Calculated properties

With PET-OMat-S (machine-learned potential), we obtain for rhombohedral Ag₂Cu₃ (space group R3̄m) (cell parameters taken from Rh₂Cu₃) a G_H of 50.78 GPa, a VRH Young's modulus of 140.3 GPa, an elastic stiffness constant C11 of 296.9 GPa, an elastic stiffness constant C12 of 169.9 GPa, an elastic stiffness constant C13 of 137.5 GPa and an elastic stiffness constant C33 of 294.9 GPa.
Calculations on AuS (space group P21/c) with DFT-LDA (remark: doubtful: it relaxed to a cell whose proportions differ from the given one's by over 8%) yield a G_H of 15.61 GPa, a VRH Young's modulus of 43.86 GPa, a VRH Poisson's ratio of 0.405, a v_L (polycrystal) of 3.081 km/s, a speed of sound (shear waves, polycrystal) of 1.232 km/s and an elastic Debye temperature θ_D of 157.1 K.
With SevenNet-l3i5 (machine-learned potential), we obtain for rhombohedral YSc₅AlN₇ (space group R3m) a G_H of 110.0 GPa, a VRH Young's modulus of 276.3 GPa, an elastic stiffness constant C11 of 332.4 GPa, an elastic stiffness constant C12 of 124.7 GPa, an elastic stiffness constant C13 of 98.13 GPa and an elastic stiffness constant C33 of 388.3 GPa.
With MACE-MPA-0 (machine-learned potential), we obtain for tetragonal Ti₂MnPt₂CuAl₂ (space group P4̄m2) a G_H of 51.85 GPa, a VRH Young's modulus of 139.8 GPa, an elastic stiffness constant C11 of 264.0 GPa, an elastic stiffness constant C12 of 51.00 GPa, an elastic stiffness constant C13 of 142.9 GPa and an elastic stiffness constant C33 of 176.1 GPa.
With CHGNet 0.3.0 (machine-learned potential), we obtain for tetragonal TiTaO₄ (space group I4̄m2) a G_H of 20.83 GPa, a VRH Young's modulus of 58.89 GPa, an elastic stiffness constant C11 of 267.2 GPa, an elastic stiffness constant C12 of 122.0 GPa, an elastic stiffness constant C13 of 92.54 GPa and an elastic stiffness constant C33 of 90.18 GPa.
Calculations on tetragonal Ba₂TaO₄ (space group I4/mmm) with MACE-MPA-0 (machine-learned potential) yield a G_H of 43.44 GPa, a VRH Young's modulus of 108.3 GPa, an elastic stiffness constant C11 of 166.8 GPa, an elastic stiffness constant C12 of 44.72 GPa, an elastic stiffness constant C13 of 38.41 GPa and an elastic stiffness constant C33 of 92.71 GPa.
With DFT (r2SCAN), we obtain for rhombohedral YNi₂TaO₆ (space group R3) (cell parameters taken from ScNi₂TaO₆) a G_H of 67.83 GPa, a VRH Young's modulus of 183.6 GPa, an elastic stiffness constant C11 of 312.7 GPa, an elastic stiffness constant C12 of 189.1 GPa and an elastic stiffness constant C13 of 160.5 GPa.
With GFN1-xTB (tight binding), we obtain for cubic Pt₇Al (space group Fm3̄m) a G_H of 13.82 GPa, a VRH Young's modulus of 40.48 GPa, an elastic stiffness constant C11 of 221.8 GPa, an elastic stiffness constant C12 of 173.0 GPa, an elastic stiffness constant C44 of 9.26 GPa and a VRH Poisson's ratio of 0.464.
With PET-OMat-S+D3(BJ) (machine-learned potential), we obtain for Ba2UAg2S5 (space group C2/m) a G_H of 23.80 GPa, a VRH Young's modulus of 61.78 GPa, a VRH Poisson's ratio of 0.298, a v_L (polycrystal) of 3.724 km/s, a speed of sound (shear waves, polycrystal) of 1.998 km/s and an elastic Debye temperature θ_D of 227.9 K.
Calculations on tetragonal LiCd₂GaTe₄ (space group I4̄) with DFT (r2SCAN) yield a G_H of 14.83 GPa, a VRH Young's modulus of 39.01 GPa, an elastic stiffness constant C11 of 48.18 GPa, an elastic stiffness constant C12 of 29.92 GPa and an elastic stiffness constant C13 of 28.30 GPa.
Calculations on SrRh2SiGe (space group Fmm2) (Fmm2 order) with MACE-MPA-0 (machine-learned potential) yield a G_H of 47.15 GPa, a VRH Young's modulus of 117.0 GPa, a maximum zone-centre vibrational frequency of the computational cell of 318.6 1/cm, an E − E(I4mm ordering) of -6.511 meV/atom, a VRH Poisson's ratio of 0.240 and a v_L (polycrystal) of 4.476 km/s.
Calculations on hexagonal K₂NaBi (space group P6₃/mmc) with DFT (PBEsol) yield a G_H of 8.84 GPa, a VRH Young's modulus of 21.80 GPa, an elastic stiffness constant C11 of 28.50 GPa, an elastic stiffness constant C12 of 8.96 GPa, an elastic stiffness constant C13 of 5.81 GPa and an elastic stiffness constant C33 of 25.05 GPa.
With rev-vdW-DF2, we obtain for trigonal La₂SiBr₂ (space group P3̄m1) a G_H of 14.50 GPa, a VRH Young's modulus of 36.65 GPa, an elastic stiffness constant C11 of 63.72 GPa, an elastic stiffness constant C12 of 21.81 GPa and an elastic stiffness constant C13 of 15.16 GPa.
Calculations on Nb8Au (space group I4/mmm) with SevenNet-0 (machine-learned potential) yield a G_H of 9.20 GPa, a VRH Young's modulus of 27.14 GPa, an elastic stiffness constant C11 of 203.6 GPa, an elastic stiffness constant C12 of 159.2 GPa, an elastic stiffness constant C13 of 159.8 GPa and an elastic stiffness constant C33 of 205.4 GPa.
With MACE-MPA-0 (machine-learned potential), we obtain for hexagonal Hf₄N₂AsS (space group P6̄m2) a G_H of 77.07 GPa, a VRH Young's modulus of 199.1 GPa, an elastic stiffness constant C11 of 243.0 GPa, an elastic stiffness constant C12 of 104.9 GPa, an elastic stiffness constant C13 of 122.2 GPa and an elastic stiffness constant C33 of 251.4 GPa.
Calculations on monoclinic WPt₂Ni₂ (space group C2/m) with MACE-MPA-0 (machine-learned potential) yield a G_H of 98.77 GPa, a VRH Young's modulus of 263.9 GPa, a VRH Poisson's ratio of 0.336, a v_L (polycrystal) of 4.899 km/s, a speed of sound (shear waves, polycrystal) of 2.436 km/s and an elastic Debye temperature θ_D of 339.3 K.